DFT results

## gaseous GeF2(NH2)2, name: diaminodifluorogermane
ωB97M-V//ωB97X-D3(BJ) results
Ge 4p character of the excess-electron orbital in the relaxed anion: 30 %
Ge 4s character of the excess-electron orbital in the relaxed anion: 26 %
F 2p character of the excess-electron orbital in the relaxed anion: 16 %
N 2p character of the excess-electron orbital in the relaxed anion: 15 %
excess-electron MO fraction outside the free atoms' occupied AO shells (optimized anion): 6 %
√⟨r²⟩ of the excess-electron orbital at the anion's equilibrium structure: 1.9 Å